Computed values

Crystal & Symmetry & Method & Result \\
\hline
P$_{2}$SnZn & P-4m2, tetragonal & r²SCAN & elastic constant (C11) 143 GPa; elastic constant (C12) 27.2 GPa; elastic constant (C13) 54.8 GPa; elastic constant (C33) 112 GPa; elastic constant (C44) 56.8 GPa; elastic constant (C66) 29.7 GPa \\
Ag2MgTiS4 & I-4 & r²SCAN & elastic constant (C16) 0.5 GPa \\
BaHgSe$_{2}$ & Pmc2$_{1}$, orthorhombic & r2SCAN+rVV10 and r2SCAN & elastic constant (C44) 23.9 GPa; elastic constant (C55) 14.5 GPa; elastic constant (C66) 17.6 GPa \\
Ag$_{2}$BaF$_{2}$SrTe$_{2}$ & P4mm, tetragonal & r²SCAN & elastic constant (C11) 90.6 GPa; elastic constant (C12) 27.6 GPa; elastic constant (C13) 38.8 GPa; elastic constant (C33) 54.6 GPa; elastic constant (C44) 21.3 GPa; elastic constant (C66) 18.8 GPa \\
Nb$_{2}$O$_{5}$ & P2$_{1}$2$_{1}$2$_{1}$, orthorhombic & r²SCAN & elastic constant (C11) 89.3 GPa; elastic constant (C12) 21.5 GPa; elastic constant (C13) 18.2 GPa; elastic constant (C22) 130 GPa; elastic constant (C23) 49.5 GPa; elastic constant (C33) 128 GPa \\
AlBa$_{2}$NdO$_{5}$ & P2$_{1}$, monoclinic & r²SCAN & elastic constant (C11) 117 GPa; elastic constant (C12) 51.9 GPa; elastic constant (C13) 28.0 GPa; elastic constant (C22) 150 GPa; elastic constant (C23) 37.2 GPa; elastic constant (C33) 122 GPa \\
TeO2 & Ima2 & r²SCAN & elastic constant (C44) 28.5 GPa; elastic constant (C55) 8.9 GPa; elastic constant (C66) 15.7 GPa \\
Ba$_{4}$GeS$_{8}$Si & Pmc2$_{1}$, orthorhombic & r2SCAN+rVV10 and r2SCAN & elastic constant (C44) 14.0 GPa; elastic constant (C55) 23.7 GPa; elastic constant (C66) 8.4 GPa \\
B$_{6}$CLi & Amm2, orthorhombic & r²SCAN & elastic constant (C44) 161 GPa; elastic constant (C55) 278 GPa; elastic constant (C66) 114 GPa \\
Ag3TaSe3S & R3m & r2SCAN+rVV10 and r2SCAN & elastic constant (C11) 35.6 GPa; elastic constant (C12) 15.2 GPa; elastic constant (C13) 20.9 GPa; elastic constant (C33) 35.0 GPa; elastic constant (C44) 15.3 GPa; elastic constant (C14) 6.6 GPa \\
O$_{7}$ReTb$_{3}$ & Amm2, orthorhombic & r2SCAN and HSE06 & elastic constant (C44) 83.5 GPa; elastic constant (C55) 61.2 GPa; elastic constant (C66) 93.0 GPa \\
crawfordite (CNa$_{3}$O$_{7}$PSr) & - & r²SCAN & elastic constant (C46) -2.9 GPa \\
BaBeFO$_{4}$P & Cc, monoclinic & r²SCAN & elastic constant (C44) 48.4 GPa; elastic constant (C55) 34.9 GPa; elastic constant (C66) 37.8 GPa; elastic constant (C15) -0.9 GPa; elastic constant (C25) -0.7 GPa; elastic constant (C35) 1.6 GPa \\
BLa$_{3}$O$_{9}$W & P6$_{3}$, hexagonal & r²SCAN & elastic constant (C11) 172 GPa; elastic constant (C12) 62.7 GPa; elastic constant (C13) 28.6 GPa; elastic constant (C33) 101 GPa; elastic constant (C44) 46.4 GPa \\
B$_{3}$Ca$_{4}$O$_{10}$Sm & Cm, monoclinic & r²SCAN & elastic constant (C11) 171 GPa; elastic constant (C12) 68.7 GPa; elastic constant (C13) 85.8 GPa; elastic constant (C22) 177 GPa; elastic constant (C23) 71.0 GPa; elastic constant (C33) 167 GPa \\
Cl$_{2}$Zn & I-42d, tetragonal & r2SCAN+rVV10 and r2SCAN & elastic constant (C11) 21.9 GPa; elastic constant (C12) 8.9 GPa; elastic constant (C13) 16.6 GPa; elastic constant (C33) 31.9 GPa; elastic constant (C44) 16.0 GPa; elastic constant (C66) 10.4 GPa \\
Cd3ZnTe4 & P-43m & r2SCAN+rVV10 and r2SCAN & elastic constant (C11) 57.7 GPa; elastic constant (C12) 38.7 GPa; elastic constant (C44) 21.8 GPa \\
AlCu$_{2}$InS$_{4}$ & I-4, tetragonal & r²SCAN & elastic constant (C16) -0.7 GPa \\
BaMo$_{2}$O$_{14}$P$_{3}$ & Cc, monoclinic & r2SCAN+U and HSE06 & elastic constant (C11) 90.5 GPa; elastic constant (C12) 31.4 GPa; elastic constant (C13) 34.9 GPa; elastic constant (C22) 100 GPa; elastic constant (C23) 27.1 GPa; elastic constant (C33) 160 GPa \\
Bi12MnO20 & C2 & r2SCAN+U and PBEsol+U & elastic constant (C11) 88.1 GPa; elastic constant (C12) 19.6 GPa; elastic constant (C13) 50.6 GPa; elastic constant (C22) 108 GPa; elastic constant (C23) 34.0 GPa; elastic constant (C33) 104 GPa \\
LaWN3 & R3c & r²SCAN & elastic constant (C11) 347 GPa; elastic constant (C12) 165 GPa; elastic constant (C13) 92.3 GPa; elastic constant (C33) 277 GPa; elastic constant (C44) 47.1 GPa; elastic constant (C14) 45.6 GPa \\
Mg2SnSiAs4 & I-4 & r2SCAN+rVV10 and r2SCAN & elastic constant (C11) 89.5 GPa; elastic constant (C12) 45.5 GPa; elastic constant (C13) 50.3 GPa; elastic constant (C33) 76.0 GPa; elastic constant (C44) 39.8 GPa; elastic constant (C66) 33.9 GPa \\
orthorhombic yttrium gold telluride (YAuTe2) & Ima2 & r2SCAN+rVV10 and r2SCAN & elastic constant (C44) 18.0 GPa; elastic constant (C55) 21.9 GPa; elastic constant (C66) 53.4 GPa \\
NaLi2AsO4 & Pmn21 & r²SCAN & elastic constant (C11) 132 GPa; elastic constant (C12) 64.0 GPa; elastic constant (C13) 52.1 GPa; elastic constant (C22) 82.2 GPa; elastic constant (C23) 20.1 GPa; elastic constant (C33) 111 GPa \\